First-principles data

With SevenNet-l3i5 (machine-learned potential), we obtain for rhombohedral FeCoNi3 (space group R3m, #160) a volume per atom of 10.9 Å^3/atom.
Calculations on orthorhombic V2IrRh (space group Cmmm, #65) (1/1 SL) with PET-OMat-S (machine-learned potential) yield a formation enthalpy of -0.45 eV atom⁻¹.